At the r²SCAN+U+rVV10 level, CsMnAcBr6 [P-31c] shows a shortest Mn–Br bond length of 2.71 angstrom, a shortest Ac–Br bond length of 3.03 angstrom and a shortest Cs–Br bond length of 3.55 angstrom.
At the r2SCAN level, Np2Pu3NbN6 [C2/m] shows a magnitude of the Np spin magnetic moment with spin-orbit coupling of 2.51 μB, a magnitude of the Pu spin magnetic moment with spin-orbit coupling of 4.07 μB and a magnitude of the N spin magnetic moment with spin-orbit coupling of 0.10 μB.
According to r2SCAN, Ti6CTe [R-3m, no. 166] has a Fermi-level density of states of 0.65 per eV per atom.
According to r²SCAN+rVV10 shifted to the HSE06 gap, C22H24La2O16 [P-1, no. 2] has a direct absorption onset at α = 1 μm⁻¹ of 4.73 eV, a calculated excess of the optical onset over the energy gap of 0.10 eV, a direct absorption onset at α = 10 μm⁻¹ of 4.73 eV, an optical absorption coefficient for vertical transitions at a wavelength of 589 nm of 0.00 per μm and a maximum theoretical PV efficiency for a 0.5-micrometer-thick absorber (direct absorption only) of 0.0 %.
At the r2SCAN level, La2CuAg [Pmn2_1, no. 31] shows a number of electrons in occupied 4d states per Ag atom of 9.7 and a barycentre of the filled part of the Ag 4d band referenced to the Fermi energy of -5.50 eV.
At the HSE06 level, Li3Y(BO3)2 [P2_1/c, no. 14] shows a calculated direct gap E_g^dir of 7.08 eV and a calculated energy gap including spin-orbit interaction of 6.98 eV.
At the r2SCAN level, Y3Mn4Ge4 [Immm] shows an unscreened plasma frequency of 1.67 eV, a v_F,rms of 1.85 ×10⁵ m/s, an electrical resistivity times electron MFP of 35.0 ×10⁻¹⁶ Ω m², a minimum plasma frequency of 1.50 eV, a maximum Drude plasma frequency of 1.78 eV and a product of bulk resistivity and mean free path (ρ_0λ) along the optimal axis of 32.3 ×10⁻¹⁶ Ω m².
At the r2SCAN level, MnFe2Pt9 [P4/mmm, no. 123] shows an atomic volume of 14.8 Å^3/atom.
At the r2SCAN level, TiZn3Ga3 [R-3m, no. 166] shows a V_zz(Ti) of 0.34 ×10²¹ V/m², a (V_xx − V_yy)/V_zz at the Ti site of 0.00, a magnitude of e²qQ/h at the Ti site of 2.05 MHz, a highest nuclear quadrupole resonance frequency of titanium of 0.440 MHz, a V_zz(Zn) of -7.82 ×10²¹ V/m² and a (V_xx − V_yy)/V_zz at the Zn site of 0.48.
At the r2SCAN level, PbTi3O7 [P2_1/m, no. 11] shows a bulk modulus of 151 GPa.
According to r2SCAN, CaMgCu4 [F-43m, no. 216] has an average Bader charge of Ca of 1.29 e, an average Bader charge of Mg of 1.47 e and an average Bader charge of Cu of -0.69 e.
At the r2SCAN level, ScFeC [C2/m, no. 12] shows a shortest Fe–C bond length of 1.91 angstrom and a shortest Sc–C bond length of 2.41 angstrom.
According to r²SCAN+rVV10, K4Ac3PuS8 [R-3m, no. 166] has an average QTAIM atomic volume of K of 21.7 Å3, an average QTAIM atomic volume of Ac of 25.0 Å3, an average QTAIM atomic volume of Pu of 21.6 Å3 and an average QTAIM atomic volume of S of 36.6 Å3.
According to r2SCAN, Hf4C2BiAs [P-6m2, no. 187] has an elastic constant C11 of 253 GPa, an elastic constant C12 of 102 GPa, an elastic constant C13 of 97.7 GPa, an elastic constant C33 of 259 GPa and an elastic constant C44 of 92.7 GPa.
At the r²SCAN+rVV10 level, CsTmZnSe3 [Cmcm, no. 63] shows a m_e* along a of 0.24 m₀, a m_e* along c of 1.3 m₀ and an electron effective mass along b of 2.1 m₀.
At the r2SCAN level, Ba2In3Ga4Ge [P-4m2] shows an atomic volume of 25.6 Å^3/atom.
According to r2SCAN, K5AmMo4O16 [P2/m, no. 10] has an atomic volume of 16.8 Å^3/atom.
According to r²SCAN+rVV10, C12H15ClN4O7 [P-1, no. 2] has a ΔH_f of -0.48 eV atom⁻¹.
According to r2SCAN, HfZr2N3 [Immm, no. 71] has a calculated energy gap including spin-orbit interaction of 0.00 eV.
At the r2SCAN level, Au5In4 [C2/m, no. 12] shows a number of electrons in occupied 5d states per Au atom of 9.7, a barycentre of the filled part of the Au 5d band referenced to the Fermi energy of -4.58 eV, a number of electrons in occupied 5s states per In atom of 1.2, a barycentre of the filled part of the In 5s band referenced to the Fermi energy of -5.58 eV, a number of electrons in occupied 5p states per In atom of 2.1 and a barycentre of the filled part of the In 5p band referenced to the Fermi energy of -4.15 eV.
According to r2SCAN, Cs3AsO4 [Pnma] has an effective hole mass parallel to b of 3.7 m₀, an effective mass of holes in the c direction of 15 m₀ and a hole effective mass along a of 16 m₀.
At the r2SCAN level, ordered PdIn0.75Al0.25 [P4/mmm, no. 123] shows a reflectivity at 450 nm of 41 %, a reflectivity at 550 nm of 44 %, a reflectivity at 633 nm of 53 % and a reflectivity at 650 nm of 59 %.
According to r²SCAN+U, La3CdFe4O12 [Pm, no. 6] has a magnetization M of 0.00 Bohr magnetons per atom.
According to r2SCAN, FeGe2 [Fm-3m, no. 225] has a magnetization M of 0.00 Bohr magnetons per atom.